Computed values

1. interstitial O in amorphous In-Ga-Zn oxide (In:Ga:Zn = 2:1:2), at a site where it rests at charge 0 as a peroxide ion, with O bonded to Ga at 1.97 Å, In at 2.24 Å, and O bonded to Zn at 1.98 Å, Zn at 2.00 Å, Zn at 2.43 Å: DD-PBE0 (remark: a learned potential made the glass; not checked against measurements, and a related check on crystals missed; a single hole may be bound too weakly; one site in one model; a lower form exists; includes a lasting rearrangement of the glass) trap depth Ec − Et (−1/−2) 1.62 eV, trap level Et − Ev (−1/−2) 1.45 eV
2. cubic AlOs in Pm-3m, Be replacing Al (Be_Al): PBEsol on r²SCAN geometries (remark: not checked against measurements) defect formation energy of dissolved Be, chemical potentials fixed by bulk Be and bulk Al 1.09 eV
3. YF3(010) with one added YF3 unit, added Y atom (originally bonded to 6 F) carrying 1 Cl (the surface has 1 F fewer), 1.66 nm² cell: r²SCAN+rVV10 net Bader charge on the Y atom 2.32 e, outward atomic displacement of Y -0.04 angstrom, smallest bond length linking the yttrium atom to the surface 2.10 angstrom, remaining surface coordination of the Y atom, ligands excluded 5
4. H-terminated Ge(001)-(2×1), reaction SiH4(g) + H* → SiH3* + H2(g) (exchange with a surface group; the molecule's Si atom gives one of its own H atoms to the leaving group, and takes the surface's) at a surface Sn atom next to Ge, 2.56 nm² cell: r²SCAN+rVV10 Si–Sn distance for the bond formed in the reaction, in the product 2.58 angstrom, Si–H distance for the bond formed in the reaction, in the product 1.49 angstrom
5. amorphous Al2O3 on the (-201) surface of β-Ga2O3, O vacancy (charge 0; 2.6 Å into the amorphous Al2O3 from the interface; nearest its centre are Al at 1.5 Å, Al at 1.8 Å and Al at 1.9 Å) in a stack: PBEsol on HSE06 geometries (remark: atoms' shifts narrowly missed their lab check; one small model of the interface; the glass has partly ordered) defect-induced initial-state O 1s binding-energy shift for one atom 2.7 Å from the defect center (highest value among 3 site types at that distance) 0.25 eV, initial-state shift in the 1s binding energy of one oxygen atom caused by the defect centered 2.8 Å away 0.13 eV, initial-state shift in the 1s binding energy of one oxygen atom caused by the defect centered 2.9 Å away -0.19 eV, initial-state shift in the 1s binding energy of one oxygen atom caused by the defect centered 3.0 Å away -0.05 eV, initial-state shift in the 1s binding energy of one oxygen atom caused by the defect centered 3.1 Å away 0.11 eV, defect-induced O 1s XPS binding energy shift in the initial-state approximation, averaged over the 2 atoms forming the lower-valued of 2 sets located 3.3 Å from the center of the defect 0.04 eV
6. bixbyite indium oxide, Zn-Si pair (Zn_In–Si_In), charge 0, C1 symmetry, local vibrational mode: the 4th highest of 4 found about its light atoms, mainly a stretch of O-Si: DFT (r2SCAN) (remark: its lab check passed, but had no case like this; the structure may be metastable in r2SCAN) isotopic shift Δν in the harmonic approximation (³⁰Si relative to ²⁸Si at the Si atom of the defect) -5.1 cm^-1, change in harmonic vibrational frequency on ¹⁸O labelling of one ¹⁶O lying 1.70 Å from the Si of the defect -14.5 cm^-1
7. CH3CH2I* → C2H5* + I* reaction on toluene-precovered (1.1 toluene/nm²) Mo(110), 1.75 nm² cell: rev-vdW-DF2 (remark: this method missed its lab check on clean surfaces' barriers; the clean surface's cell may differ in width; further bonds break past the saddle) coverage-induced shift of the transition-state energy from its clean-surface value, both relative to the gas phase -0.03 eV
8. reaction 3 HfSi(s) + SiCl4(g) → 2 HfSi2(s) + HfCl4(g): RPBE//rev-vdW-DF2 (remark: this method missed its lab check, putting depositions too far uphill) electronic energy change of the reaction, ΔE -1.27 eV, Gibbs free energy of reaction at 200 °C and 1 bar partial pressure of each gas -1.44 eV, Gibbs free energy of reaction at 300 °C and 1 bar partial pressure of each gas -1.47 eV, Gibbs free energy of reaction at 400 °C and 1 bar partial pressure of each gas -1.51 eV
9. cubic silicon (Si) in Fd-3m, substitutional Mo on the Si site at the 90° Shockley partial dislocation, Burgers vector 1/6⟨112⟩, line along ⟨110⟩, glide plane (111), core structure: glide set, with the double-period reconstruction, one defect per 15.4 Å of line: DFT (r2SCAN) (remark: not checked against measurements) core-site defect level (0/-1) above bulk Ev 0.31 eV
10. indium zinc oxide (amorphous, 5 In per 1 Zn), O atom (bonded to 4 In; 3.19 Å from the defect) at interstitial H (charge +1; as a hydroxyl; nearest metals In at 2.6 Å, In at 2.7 Å, In at 2.8 Å, In at 2.9 Å and In at 3.1 Å): DFT (r2SCAN) (remark: not checked against measurements; a learned potential made the glass; without the cell's charged background, about 0.2 eV higher per unit of positive charge; with the core hole its sign may differ) initial-state O 1s core-level binding energy shift relative to the O average in the defect-free film 0.13 eV, initial-state ΔBE(O 1s) vs. the same atom without the defect -0.05 eV
11. m-hafnium oxide, Sr-Si pair (Sr_Hf–Si_Hf), charge -1, spin 1/2, about C1 symmetry, nucleus: O with 3 Hf at 2.05 to 2.12 Å, 2.68 Å from the atom with the most spin: PBEsol on HSE06 geometries (remark: this charge is never the stable one) ¹⁷O isotropic hyperfine coupling constant -3.82 MHz, axial component of the ¹⁷O hyperfine tensor, (A∥ − A_iso)/2 -4.17 MHz, ¹⁷O quadrupolar coupling constant CQ -0.51 MHz, spin density integrated over the atom's Voronoi cell 0.025 electrons
12. 4H-SiC in P63mc, Ga on Si's site next to interstitial H, on the quasi-cubic site of Si, net spin 1 μB at charge -1 and 0 μB at charge -2: HISS + one-dimensional multiphonon theory with HSE06 coupling (remark: one charge is never the lowest (negative U); the pair isn't bound at some charges; from an extrapolated curve; other routes probably dominate; such values missed their lab check badly, and real capture can be far faster) direct multiphonon-emission cross section for valence-band hole capture at 300 K, q = -2 2.9e-18 cm²
13. reaction PtF6* + H* → PtF5* + HF* on the Pt(111) surface: rev-vdW-DF2 (remark: this method puts whole depositions too far uphill) reaction energy with each species adsorbed separately -0.76 eV
14. Si DB backed by three Si atoms near the Si(001)/Al2O3 interface, 0.5 Å into the Si from interface 2, the lower (001) face of Si against Al2O3, total charge 0, reaction: among the atoms of Si• + HCl, a step that breaks O-H: DFT (r2SCAN) (remark: one path at one site in one model; a more direct path may be much lower; the start was held apart, and is no minimum; more than one step, with one saddle converged; the start differs between HSE06 and r2SCAN; not checked against measurements) forward reaction barrier 0.53 eV
15. orthorhombic iridium monosilicide (IrSi) in Pnma, F interstitial defect (F_i), another low site, F next to 1 Si, 1.07 Å from the nearest ideal Si site: RPBE on rescaled r²SCAN geometries (remark: not checked against measurements) site energy relative to the r2SCAN minimum, F surrounded by 1 Si and 1 Ir with displaced host Si, ZPE-uncorrected 0.08 eV
16. TaC(100)-supported Mn_5 cluster (bare support), lowest heaped or upright form: r²SCAN+rVV10 minimum intra-cluster Mn-Mn bond length 2.62 angstrom, shortest distance to a surface C atom 1.97 angstrom, Q_Bader of the cluster 1.14 e, cluster net spin magnetic moment from Hirshfeld analysis 4.9 Bohr magnetons, cluster–support adhesion energy, E_adh (gas-phase cluster fixed in the adsorbed geometry as reference, positive for binding) 9.26 eV
17. an O vacancy holding one H in amorphous In-Al oxide (In:Al = 2:1), mean over sites, Fermi level at the conduction band minimum, against ½O2 and ½H2: hybrid DFT (HSE06) (remark: a learned potential made the glass; not checked against measurements) ΔEf (charge +1) 3.14 eV
18. Pd in place of one Ni atom 2.0 Å below the ferromagnetic Ni(111) surface: BEEF-vdW on rescaled rev-vdW-DF2 geometries (remark: the same calculation in rev-vdW-DF2 missed its lab check on pure metals) substitution energy ΔE_sub (Pd source: solid Pd, Ni sink: bulk ferromagnetic Ni) 0.34 eV, ΔE_seg (this site minus the equivalent site at 4.0 Å depth) 0.06 eV
19. bare GaSb(110) surface, reaction Te (adatom) + Sb (top layer) → Te (top layer) + Sb (adatom) (an adatom's exchange into the top layer), 1.58 nm² cell: transition-state theory on HSE06-D3(BJ)//r²SCAN+rVV10 (remark: not checked against measurements) base-10 logarithm of the barrier-crossing rate constant in s⁻¹ at 400 °C 7.7, base-10 logarithm of the barrier-crossing rate constant in s⁻¹ at 550 °C 8.7, base-10 logarithm of the barrier-crossing rate constant in s⁻¹ at 700 °C 9.3
20. a-SiO2/a-InGaZnO4 stack (model 2), O vacancy with added 2 H (charge +4; 0.2 Å into the amorphous SiO2 from the interface; nearest its centre are H at 0.9 Å, O at 1.7 Å and O at 1.8 Å) in a stack: PBEsol on HSE06 geometries (remark: atoms' shifts narrowly missed their lab check; one small model of the interface; atoms move off their sites; the passivant doesn't stay bonded at the defect) initial-state shift in the 1s binding energy of one oxygen atom caused by the defect centered 1.7 Å away 1.83 eV, initial-state shift in the 1s binding energy of one oxygen atom caused by the defect centered 1.8 Å away 2.27 eV, initial-state shift in the 2p binding energy of one silicon atom caused by the defect centered 2.6 Å away 1.32 eV, initial-state shift in the 1s binding energy of one oxygen atom caused by the defect centered 2.6 Å away 1.18 eV, initial-state shift in the 1s binding energy of one oxygen atom caused by the defect centered 2.9 Å away 2.57 eV, initial-state shift in the 3d binding energy of one indium atom caused by the defect centered 3.0 Å away 1.75 eV
21. the reaction SiH3N(CH3)2* → N(CH3)2* + SiH3* on Ni-terminated δ-Ni2Si(100) (axes b < a < c) precovered with 2.9 PF3 per nm², 1.05 nm² cell: rev-vdW-DF2 (remark: this method missed its lab check on clean surfaces' barriers) energy of the activated complex relative to the reactant in the gas phase -1.22 eV, coverage-induced shift of the transition-state energy from its clean-surface value, both relative to the gas phase 0.14 eV
22. amorphous InGaZnO_x (In/Ga/Zn molar ratio 1/1/2), O atom (bonded to 2 In and 2 Zn; 2.94 Å from the defect) at interstitial H (charge -1; as H on metal; nearest metals Ga at 1.7 Å, In at 1.9 Å, Zn at 2.8 Å, Zn at 2.9 Å and Zn at 3.2 Å): LAK on r²SCAN geometries (remark: such values missed their lab check; a learned potential made the glass; usually not the lowest form at this charge) ¹⁷O quadrupole coupling constant (C_Q) -2.24 MHz
23. hexagonal titanium (Ti) in P63/mmc, self-supporting film (orientation (0001), thickness 0.93 nm), 4 atomic layers: PBEsol on rescaled r²SCAN geometries (remark: this method missed its lab check on elements' work functions; the relaxation wasn't fully converged) WF 4.41 eV
24. Ga dangling bond with two As and one O back-bond near the Al2O3/cation-terminated In0.5Ga0.5As(001) interface, 0.5 Å into the In0.5Ga0.5As from interface 2, the lower cation-terminated (001) face of In0.5Ga0.5As against Al2O3, total charge 0, reaction: among the atoms of Ga-H + HCl, a step that breaks Ga-H, Al-O, Al-O and O-H and forms Ga-Cl, In-Cl and H-H: DFT (r2SCAN) (remark: one path at one site in one model; the start was held apart, and is no minimum; the path dips below its start; the start differs between HSE06 and r2SCAN; not checked against measurements) reaction energy, ΔE -1.83 eV
25. gaseous Mo(NtBu)2H, name: bis(tert-butylimido)hydridomolybdenum: binary-encounter-Bethe (BEB) theory on G0W0 levels//ωB97X-D3(BJ) (remark: not checked against measurements) peak electron-impact TICS 34.5 Å², electron energy at the ionization cross section maximum 72 eV
26. heterobilayer with WSe2 on top of polar CuBiP2Se6, 2×2 on 1×1 cells, the polar layer strained to fit, the polar layer's dipole towards WSe2, which lies on its side with the Cu: rev-vdW-DF2 (remark: not checked against measurements) VBM relative to the vacuum level above -5.327 eV, energy of the conduction band bottom with the top-side vacuum level set to zero -4.368 eV
27. anatase TiO2(001) hydroxylated to 4.7 terminal OH groups/nm², C atom (bonded to 3 H and N; one of 8 alike) of intact adsorbed Hf(NMe2)4, coverage 0.78 per nm²: HSE06 ΔSCF on r²SCAN+rVV10 geometries (remark: not checked against measurements; the real surface's full reconstruction is left out; at best metastable, as a reacted form is lower) C 1s core-level shift (CLS) vs. C bonded to 3 H and N in gas-phase TDMAH, averaged over 8 such atoms -0.08 eV
28. bare Ir(111), band of the Mo-O stretch of O bonded to Ir and Mo (one mode per cell) at the reacting site after the step MoO2Cl* → MoO2* + Cl* (earlier: MoO2Cl2 dissociates at its bond to Cl), 1.0 nm² cell: DFT (PBEsol) (remark: the product may have lower forms) mean internuclear distance r of the bonds taking part in the stretch 1.803 angstrom
29. clean InAs(001)-(2×4)β2, reaction GaCl3(g) → GaCl2* + Cl* (dissociative adsorption) at the two atoms of one dimer (bare As and bare As), the dimer is a top one, 2.96 nm² cell: RPBE//r²SCAN+rVV10 (remark: not checked against measurements) E_ads before reaction (negative = bound) -0.75 eV, energy of the product relative to the separated reactants 0.91 eV, product energy referenced to the separated reactants, at the energetically preferred site found 0.38 eV
30. hexagonal tantalum diboride (TaB2) in P6/mmm, added Si atom, having taken the site of one B, which it pushed off: DFT (r2SCAN) local magnetic moment on Si 0 Bohr magnetons, relaxation volume 20.3 Å3, shortest silicon-boron distance 1.93 angstrom
31. amorphous InGaZnO_x (In/Ga/Zn molar ratio 1/4/1), Ga atom (bonded to 4 O; 3.53 Å from the defect) at an O vacancy holding one H (charge -1; as H on metal; the missing O was bonded to 1 In and 2 Ga; nearest metals Ga at 1.8 Å, Ga at 2.0 Å, In at 2.5 Å, Zn at 3.3 Å and Ga at 3.4 Å): LAK on r²SCAN geometries (remark: such values missed their lab check; a learned potential made the glass; it may ionize in a larger cell; metals trap two of the electrons, and in HSE06 such forms are almost never as stable as charge +1) C_Q(⁷¹Ga) -21.1 MHz
32. gallium phosphide (GaP), Sb replacing Ga (Sb_Ga), net spin 0 μB at charge +2 and 1 μB at charge +1: DFT (r2SCAN) (remark: this method missed its lab check) trap level Et − Ev (+2/+1) 0.72 eV, trap depth Ec − Et (+2/+1) 1.13 eV